Simulation summary

- 4H-silicon carbide, Hf atom occupying a C lattice site, Wyckoff 2b site, 4-fold coordinated by Si, mean neighbour distance 1.88 Å: HSE06 shortest Hf–Si bond length, q = 0 2.32 angstrom, Hf dopant offset from the lattice site at q = 0 1.07 angstrom, shortest Hf–C bond length, q = -1 2.32 angstrom, Hf dopant offset from the lattice site at q = -1 1.33 angstrom